A top Al atom (originally bonded to 3 O and 3 F) carrying 3 Me2amd (the surface has 3 F fewer; Me2amd = N,N'-dimethylacetamidinate) on fluorinated α-phase Al<sub>2</sub>O<sub>3</sub>(0001) with 15.3 F per square nanometre (A = 1.37 nm² per surface cell) was studied in r2SCAN+rVV10 (remark: a state may be metastable), where its Bader charge of the Al atom equals 2.55 e, its total Bader charge of the ligands equals -2.48 e, its outward displacement of the Al atom equals 4.70 Å and its number of the Al atom's remaining bonds to the surface equals 0.0.